Computed values

Within r2SCAN+rVV10, Sn2(SO4)F2·H2O (P21/c, No. 14) is found to have a nearest-neighbour H–O distance of 0.99 Å, a nearest-neighbour S–O distance of 1.47 Å, a nearest-neighbour Sn–F distance of 2.13 Å and a nearest-neighbour Sn–O distance of 2.18 Å.